Computed values

Compound & Symmetry & Theory & Remark & Result \\
\hline
ZnHgSSe & Cc & MACE-MPA-0 (machine-learned potential) & - & vt (polycrystal) 1.763 km/s; Debye temperature derived from elastic moduli 201.1 K \\
Sc₂GeTe₄ & C2/m & LC-ωPBE & - & theoretical lowest direct bandgap 5.111 eV \\
V₂Mn & I4/mmm & DFT-PBEsol & without LO-TO splitting & highest Γ-point phonon frequency 361 cm-1 \\
ScLaPt₂Al₂ & P-3m1 & r2SCAN+SOC & - & ΔEf -1.15 eV per atom \\